{"compound": "Y2TiNbSi2", "space_group": "P-4m2", "method": "PBEsol+DMFT", "largest lasting moment of a d shell in the paramagnet [μB]": 0.184, "largest instantaneous moment of a d shell [μB]": 1.751}
{"compound": "hexagonal Cr2W2CN3", "space_group": "P-6m2, #187", "system": "C-site B, 1/4 substitution", "method": "PBEsol+DMFT", "largest lasting moment of a d shell in the paramagnet [μB]": 0.297, "largest instantaneous moment of a d shell [μB]": 1.931}
{"compound": "tetragonal Zn3TiSc2(110) slab", "space_group": "P4/mmm, #123", "system": "t_film = 4.6 Å", "method": "PBEsol+DMFT", "largest lasting moment of a d shell in the paramagnet [μB]": 0.955, "largest instantaneous moment of a d shell [μB]": 1.943, "mass enhancement of the quasiparticles": 1.452}
{"compound": "cubic FeBaO3", "space_group": "Pm-3m, #221", "system": "Ba-site K, 1/8 substitution", "method": "PBEsol+DMFT", "largest lasting moment of a d shell in the paramagnet [μB]": 3.702, "largest instantaneous moment of a d shell [μB]": 3.874}
{"compound": "CoTeBr", "space_group": "Pmmn", "system": "neutral Te-on-Co antisite, 24-atom cell", "method": "PBEsol+DMFT", "largest lasting moment of a d shell in the paramagnet [μB]": 0.273, "largest instantaneous moment of a d shell [μB]": 1.393}
{"compound": "rhombohedral Mn3Cr3Te8", "space_group": "R-3m, #166", "system": "Mn-site Fe (6-fold site), 1/6 substitution", "method": "PBEsol+DMFT", "largest lasting moment of a d shell in the paramagnet [μB]": 4.132, "largest instantaneous moment of a d shell [μB]": 4.201}
{"compound": "A15 RhCr3", "space_group": "Pm-3n, #223", "method": "PBEsol+DMFT", "largest lasting moment of a d shell in the paramagnet [μB]": 0.532, "largest instantaneous moment of a d shell [μB]": 2.106, "mass enhancement of the quasiparticles": 1.519}
{"compound": "tetragonal Ni4Pt(110) slab", "space_group": "I4/m, #87", "system": "t_film = 4.0 Å", "method": "PBEsol+DMFT", "largest lasting moment of a d shell in the paramagnet [μB]": 0.803, "largest instantaneous moment of a d shell [μB]": 1.048, "mass enhancement of the quasiparticles": 3.539}
{"compound": "tetragonal NbCs2Cl4Br2", "space_group": "I4/mmm, #139", "method": "PBEsol+DMFT", "largest lasting moment of a d shell in the paramagnet [μB]": 0.924, "largest instantaneous moment of a d shell [μB]": 1.610}
{"compound": "Ti2MnFeRh2Al2", "space_group": "P-4m2", "system": "neutral Fe-on-Mn antisite, 32-atom cell", "method": "PBEsol+DMFT", "largest lasting moment of a d shell in the paramagnet [μB]": 2.617, "largest instantaneous moment of a d shell [μB]": 2.965}
{"compound": "chalcopyrite silver thioaluminate", "system": "Ag-site Mo, 1/8 substitution", "method": "PBEsol+DMFT", "largest lasting moment of a d shell in the paramagnet [μB]": 4.420, "largest instantaneous moment of a d shell [μB]": 4.487}
{"compound": "hexagonal Al3CoHf2", "space_group": "P63/mmc, #194", "method": "PBEsol+DMFT", "largest lasting moment of a d shell in the paramagnet [μB]": 0.403, "largest instantaneous moment of a d shell [μB]": 1.457}
{"compound": "trigonal CrTaN", "space_group": "P31m, #157", "method": "PBEsol+DMFT", "largest lasting moment of a d shell in the paramagnet [μB]": 0.466, "largest instantaneous moment of a d shell [μB]": 2.070}
{"compound": "trigonal Ta2Hf2CN3", "space_group": "P-3m1, #164", "system": "Ta-site Mo, 1/8 substitution", "method": "PBEsol+DMFT", "largest lasting moment of a d shell in the paramagnet [μB]": 0.075, "largest instantaneous moment of a d shell [μB]": 1.677}
{"compound": "alpha-VSr2O4", "method": "PBEsol+DMFT", "largest lasting moment of a d shell in the paramagnet [μB]": 0.688, "largest instantaneous moment of a d shell [μB]": 1.577}
{"compound": "orthorhombic MnZn2PN4", "space_group": "Fmm2, #42", "system": "P-site Ge, 1/4 substitution", "method": "PBEsol+DMFT", "largest lasting moment of a d shell in the paramagnet [μB]": 3.981, "largest instantaneous moment of a d shell [μB]": 4.083}
{"compound": "triclinic VCrP2O8F2", "space_group": "P-1, #2", "system": "neutral missing P atom, periodic cell with 28 atoms", "method": "PBEsol+DMFT", "largest lasting moment of a d shell in the paramagnet [μB]": 1.068, "largest instantaneous moment of a d shell [μB]": 1.821}
{"compound": "rhombohedral Ir3NiZr2", "space_group": "R-3m, #166", "method": "PBEsol+DMFT", "largest lasting moment of a d shell in the paramagnet [μB]": 0.087, "largest instantaneous moment of a d shell [μB]": 1.064, "mass enhancement of the quasiparticles": 1.078}
{"compound": "trigonal AgPdV2S4(11-20) slab", "space_group": "P-3m1, #164", "system": "t_film = 4.7 Å", "method": "PBEsol+DMFT", "largest lasting moment of a d shell in the paramagnet [μB]": 0.595, "largest instantaneous moment of a d shell [μB]": 1.863, "mass enhancement of the quasiparticles": 1.380}
{"compound": "monoclinic copper germanium selenide", "space_group": "Cm, #8", "system": "Ge-site Co, 1/5 substitution", "method": "PBEsol+DMFT", "largest lasting moment of a d shell in the paramagnet [μB]": 1.513, "largest instantaneous moment of a d shell [μB]": 1.896}
{"compound": "orthorhombic CuPd3Fe", "space_group": "Cmcm, #63", "method": "PBEsol+DMFT", "largest lasting moment of a d shell in the paramagnet [μB]": 2.979, "largest instantaneous moment of a d shell [μB]": 3.085}
{"compound": "hexagonal Ni3PtCo3(0001) slab", "space_group": "P63/m, #176", "system": "t_film = 10.2 Å", "method": "PBEsol+DMFT", "largest lasting moment of a d shell in the paramagnet [μB]": 1.528, "largest instantaneous moment of a d shell [μB]": 1.862, "mass enhancement of the quasiparticles": 3.146}
{"compound": "hexagonal Cu2Co", "space_group": "P-6m2, #187", "method": "PBEsol+DMFT", "largest lasting moment of a d shell in the paramagnet [μB]": 1.021, "largest instantaneous moment of a d shell [μB]": 1.659, "mass enhancement of the quasiparticles": 2.851}
{"compound": "rhombohedral ZnNiBe6(11-20) slab", "space_group": "R-3m, #166", "system": "t_film = 3.7 Å", "method": "PBEsol+DMFT", "largest lasting moment of a d shell in the paramagnet [μB]": 0.046, "largest instantaneous moment of a d shell [μB]": 0.866, "mass enhancement of the quasiparticles": 1.065}